We ran r²SCAN+rVV10 with HSE06 band edges on a Sn dopant on an As site in In3AsSe6 (P-1, No. 2) and found that its unpaired electrons (charge +1) is 0.00, its unpaired electrons (charge 0) is 1 and its unpaired electrons (charge -1) is 0.00.
We ran r²SCAN with HSE06 band edges on an O vacancy defect in La2O2(O2) (C2/m, No. 12) (site 4i at 0.15 0 0.86) (remark: further charges may be stable) and found that its unpaired electrons (charge 0) is 0.00, its unpaired electrons (charge -1) is 1 and its unpaired electrons (charge -2) is 0.00.
When a Mg vacancy defect in AgMg2InS4 (I-42m, No. 121) is calculated with r²SCAN with HSE06 band edges (remark: further charges may be stable), the unpaired electrons (charge +2) is 0.00, the unpaired electrons (charge 0) is 2, the unpaired electrons (charge -1) is 1 and the unpaired electrons (charge -2) is 0.00.
We ran r²SCAN with HSE06 band edges on N on O's site in SrB2O4 (Pbcn) (site 8d at 0.21 0.35 0.15) and found that its unpaired electrons (charge +1) is 0.00, its unpaired electrons (charge 0) is 1 and its unpaired electrons (charge -1) is 0.00.